Computed values

Calculations on MgSn3PbSe5 (Cm) with r²SCAN+rVV10 (remark: doubtful: it includes the strain energy of another functional's geometry) yield an energy of mixing from MgPb4Se5 and MgSn4Se5 in the C2/m structure of 1.977 meV/atom.